DFT results

Compound, System, Method, Remark, Result
atomic N adsorbed on α-cristobalite SiO2(101) with 4.9 NH2 per nm², coverage of 0.61 nm⁻², r²SCAN+rVV10, "the surface is metastable, as it has a lower form; at best metastable, as a reacted form is lower in r2SCAN+rVV10", sum of the net atomic Bader charges over the adsorbate -0.51 e; vacuum energy level shift on adsorption 0.43 eV; adsorbate spin magnetic moment from Hirshfeld partitioning (absolute value) 0.83 Bohr magnetons
SiH2I2 adsorbed on silicon-terminated IrSi(011) (lattice axes b < a < c) with a precoverage of 8.3 I per nm², surface cell area 1.57 nm², rev-vdW-DF2, -, Bader net charge Q_ads 0.02 e; adsorption-induced work function change -0.17 eV; largest harmonic frequency of the adsorbed species 2195 cm^-1
W(CH3)6* on Si-terminated tetragonal WSi2(112) precovered with 14.5 Si*/nm², surface cell area 1.24 nm², rev-vdW-DF2, an adsorbed state may be short-lived; the search may have missed a lower arrangement of the layer, Bader net charge Q_ads -0.33 e; adsorption-induced work function change 0.15 eV; largest harmonic frequency of the adsorbed species 3039 cm^-1
"AlH(CH3)/Al3Sc(111) (Al/Sc termination, acac precoverage 2.5 × 10¹⁴ cm⁻²)", "2.03 nm² cell, acac: acetylacetonate", rev-vdW-DF2, -, Bader net charge Q_ads 0.45 e; adsorption-induced work function change 0.06 eV; largest harmonic frequency of the adsorbed species 3010 cm^-1
Ti(OiPr)4 adsorbed on bare Ti(0001), "coverage 0.64 × 10¹⁴ cm⁻², molecular state", r²SCAN+rVV10, "partly dissociated, with a bond stretched by over 18%; the slab's magnetism is unchecked; the slab's magnetism is probably much exaggerated; at best metastable, as a reacted form is lower in r2SCAN+rVV10; some Bader basins are ill defined", sum of the net atomic Bader charges over the adsorbate -2.06 e
Ni(CH2CHCH2)2 adsorbed on Ni-terminated δ-Ni2Si(100) (axes b < a < c) precovered with 2.9 N(CH3)2 per nm², 1.05 nm² cell, rev-vdW-DF2, "the layer rearranges into a higher form than its reference, and a lower one may exist; an adsorbed state may be short-lived", Bader net charge Q_ads -0.57 e; adsorption-induced work function change 0.06 eV; largest harmonic frequency of the adsorbed species 3172 cm^-1
TaCl5 adsorbate on the clean (100) surface of copper, "coverage 0.99 × 10¹⁴ cm⁻², molecular state", r²SCAN+rVV10, -, sum of the net atomic Bader charges over the adsorbate -0.64 e; work function change upon adsorption 0.52 eV
SiH2Cl2 on the bare TaC(100) surface, "coverage 0.78 × 10¹⁴ cm⁻², molecular state", r²SCAN+rVV10, "at best metastable, as a reacted form is lower in r2SCAN+rVV10", sum of the net atomic Bader charges over the adsorbate 0.01 e; work function change upon adsorption 0.20 eV
"CHCCH adsorbed on the O-precovered (13.0 nm⁻²), Ni/Si-terminated NiSi(111) surface", surface cell area 1.16 nm², rev-vdW-DF2, the surface itself rearranges; the layer rearranges into a lower form than its reference; the layer has a lower arrangement that the search missed; may include a further rebuilding of the surface, Bader net charge Q_ads -2.74 e; adsorption-induced work function change -0.45 eV; largest harmonic frequency of the adsorbed species 3047 cm^-1
MoOBr adsorbed on Si-terminated Mo3Si(110) precovered with 8.9 O per nm², 1.35 nm² cell, rev-vdW-DF2, the surface itself rearranges; the layer has a lower arrangement that the search missed, Bader net charge Q_ads -0.73 e; adsorption-induced work function change 0.12 eV; largest harmonic frequency of the adsorbed species 644 cm^-1
BCl3 on AlN(0001) where each top Al atom carries either OH (three in four) or H2O (one in four), "coverage 1.00 × 10¹⁴ cm⁻², molecular state", r²SCAN+rVV10, "the slab has an unscreened polarization field; the surface is metastable, as it has a lower form; a bond of the surface opens", sum of the net atomic Bader charges over the adsorbate 0.07 e; vacuum energy level shift on adsorption 0.97 eV
Ru(CO)5 adsorbed on Ru(0001) already carrying 10.1 O adatoms per square nanometre, surface cell area 1.59 nm², rev-vdW-DF2, an adsorbed state may be short-lived, Bader net charge Q_ads 0.05 e; adsorption-induced work function change -0.38 eV; largest harmonic frequency of the adsorbed species 2086 cm^-1
HF adsorbed on the F-precovered Si-terminated C54-TiSi2(111) surface (15.4 F/nm²), surface cell area 1.36 nm², rev-vdW-DF2, the surface itself rearranges; the layer rearranges into a lower form than its reference; the layer has a lower arrangement that the search missed; may include a further rebuilding of the surface, Bader net charge Q_ads -0.01 e; adsorption-induced work function change 0.04 eV; largest harmonic frequency of the adsorbed species 3721 cm^-1
Al(CH3CH(CH2)CH3)(iPr-amd) adsorbed on Al/Cu-terminated η2-CuAl(001) (axes b < c < a), "iPr-amd: N,N'-diisopropylacetamidinate", rev-vdW-DF2, -, Bader net charge Q_ads -1.08 e; Δφ on adsorption at 1.48 nm² per adsorbate -0.63 eV; largest harmonic frequency of the adsorbed species 3047 cm^-1
O3(ads) on Rh(111) (1.9 CH3C5H4/nm² preadsorbed), surface cell area 1.57 nm², rev-vdW-DF2, an adsorbed state may be short-lived; it may split as it lands, Bader net charge Q_ads -0.93 e; adsorption-induced work function change 0.26 eV; largest harmonic frequency of the adsorbed species 753 cm^-1
Mo((CH3)3CN)2(N(CH3)2)2 adsorbed on Si-terminated tetragonal MoSi2(112) precovered with 4.8 CH3 per nm², 1.65 nm² cell, rev-vdW-DF2, -, Bader net charge Q_ads 0.00 e; adsorption-induced work function change -0.08 eV; largest harmonic frequency of the adsorbed species 3045 cm^-1
CO adsorbed on the Si-terminated NbSi2(10-12) surface precovered with 13.7 Si atoms/nm², surface cell area 1.53 nm², rev-vdW-DF2, the surface itself rearranges; the layer has a lower arrangement that the search missed, Bader net charge Q_ads -2.63 e; adsorption-induced work function change 0.01 eV; largest harmonic frequency of the adsorbed species 906 cm^-1
Ir(100) with adsorbed SiHF2, -, rev-vdW-DF2, -, Bader net charge Q_ads 0.39 e; Δφ on adsorption at 1.19 nm² per adsorbate 0.28 eV; largest harmonic frequency of the adsorbed species 2154 cm^-1
NH3 adsorbed on Mo(321) already carrying 7.2 Br adatoms per square nanometre, surface cell area 1.11 nm², rev-vdW-DF2, -, Bader net charge Q_ads 0.07 e; adsorption-induced work function change -0.22 eV; largest harmonic frequency of the adsorbed species 3403 cm^-1
SiN(CH3)2 adsorbed on Ru/Si-terminated CsCl-type RuSi(110) precovered with 14.4 Si per nm², 0.97 nm² cell, rev-vdW-DF2, the surface itself rearranges, Bader net charge Q_ads 0.32 e; adsorption-induced work function change -0.46 eV; largest harmonic frequency of the adsorbed species 2993 cm^-1
"ZnEt2 adsorbed on bare tetragonal SrTiO3(001), TiO2-ended", "coverage 0.83 × 10¹⁴ cm⁻², molecular state", r²SCAN+rVV10, "the real surface's reconstruction is left out; at best metastable, as a reacted form is lower in r2SCAN+rVV10", sum of the net atomic Bader charges over the adsorbate 0.07 e; vacuum energy level shift on adsorption -0.19 eV
"SiMe4 adsorbed on chlorinated rutile TiO2(110), with 2.6 terminal Cl and 2.6 bridging Cl per nm²", "coverage 0.87 per nm², intact", r²SCAN+rVV10, "at best metastable, as a reacted form is lower in r2SCAN+rVV10", sum of the net atomic Bader charges over the adsorbate 0.06 e; vacuum energy level shift on adsorption -0.35 eV
CF4 on the bare InP(110) surface, "coverage 0.68 × 10¹⁴ cm⁻², molecular state", r²SCAN+rVV10, -, sum of the net atomic Bader charges over the adsorbate -0.04 e; vacuum energy level shift on adsorption -0.12 eV
"SiHCl3 adsorbed on (100)-oriented, Co/Si-terminated CoSi after prior adsorption of 3.4 CO per nm²", surface cell area 1.17 nm², rev-vdW-DF2, an adsorbed state may be short-lived, Bader net charge Q_ads -0.17 e; adsorption-induced work function change 0.27 eV; largest harmonic frequency of the adsorbed species 1926 cm^-1